Calculated properties

When a surface W atom (bonded to 10 W, and to N of the adsorbate; 0.2 Å above the adsorbate-free surface's top heavy atom; one of 3 alike) beside intact adsorbed Hf(NMe2)4 on bare W(110) (coverage 0.88 per nm²) is calculated with RPBE ΔSCF on r2SCAN+rVV10 geometries (remark: its lab check passed, but had no case like this; at best metastable, as a reacted form is lower), the W 4f7/2 binding energy (referenced to the Fermi level, calibrated to one measured line) is 31.27 eV and the W 4f7/2 binding energy shift relative to the substrate peak is -0.12 eV.